Calculated properties

| formula | case | method | remark | result |
|---|---|---|---|---|
| gaseous InCl2(iPr-amd) | name: dichloro(N,N'-diisopropylacetamidinato)indium | G0W0@ωB97X-D3(BJ)//ωB97X-D3(BJ) | not checked against measurements | binding energy of occupied level 26 (counted from the highest, with levels of like energy grouped) 24.6 eV; binding energy of occupied level 27 (counted from the highest, with levels of like energy grouped) 24.8 eV; binding energy of occupied level 28 (counted from the highest, with levels of like energy grouped) 25.0 eV; binding energy of occupied level 29 (counted from the highest, with levels of like energy grouped) 25.1 eV; binding energy of occupied level 30 (counted from the highest, with levels of like energy grouped) 25.5 eV; binding energy of occupied level 31 (counted from the highest, with levels of like energy grouped) 27.5 eV |
| gaseous GaCl2(hmds) | name: (bis(trimethylsilyl)amido)dichlorogallium | G0W0@ωB97X-D3(BJ)//ωB97X-D3(BJ) | not checked against measurements | binding energy of occupied level 26 (counted from the highest, with levels of like energy grouped) 27.4 eV |